First-principles data

monoclinic ZrO2 (P21/c), interstitial Zr, charge -1, spin 1/2, about C1 symmetry, nucleus: Zr with 7 O at 2.14 to 2.31 Å and 1 Zr at 2.67 Å, with the most spin by DD-PBE0 on HSE06 geometries (remark: not checked against measurements) -> quadrupole coupling eQVzz/h of ⁹¹Zr 30.5 MHz